Calculated properties

a substrate-free Hf<sub>0.5</sub>Zr<sub>0.5</sub>O<sub>2</sub> film with a thickness of 2 cation layers, cut parallel to the (111) plane of the polar Pca21 crystal (polar axis c, Hf and Zr in alternate planes, with 4 × (O replaced by 2 F) on each face per 45 Å² cell) was studied in r²SCAN on r²SCAN+rVV10 geometries (remark: not checked against measurements; it may have no barrier to the lower form; only metastable), where its E<sub>vac</sub> at the face with positive polarisation charge referenced to E<sub>vac</sub> at the face with negative polarisation charge equals -0.43 eV.